Computed values

compound	space group	theory	result
trigonal SrAlGeH	P3m1	r2SCAN meta-GGA	modulus of rigidity (G) 44 GPa; tensile modulus 103 GPa
cubic Sc4Ni3Ga	Im-3m	G0W0@r²SCAN	hot-electron lifetime at 2 eV (G0W0) 6.1 fs; G0W0 electron inelastic mean free path at 2 eV 1.53 nm; G0W0 electron inelastic mean free path at 5 eV 0.3 nm; quasihole lifetime at 2 eV from one-shot GW 5.2 fs; hot-hole inelastic mean free path λh at 2 eV from one-shot GW 0.6 nm